Simulation summary

Formula, Space group, System, Theory, Remark, E_form [eV]
Al3CuMg3Ge2, #157, "neutral Ge antisite on the Mg site, relative to the pure elements, supercell of 27 atoms", PBEsol, -, 0.83
MoWTi2Te8, #187, "neutral Ti vacancy, relative to the pure elements, supercell of 48 atoms", r2SCAN+rVV10, "doubtful: the cell, or its vacuum, may be too small for this result", 3.08
Al2GaIn3P6, #8, "neutral P vacancy (site 2 of 6), relative to the pure elements, supercell of 36 atoms", PBEsol, -, 3.02
Hf5AgSn3, P63/mcm, "neutral Sn vacancy, 36-atom cell, from the pure elements", r²SCAN, -, 2.08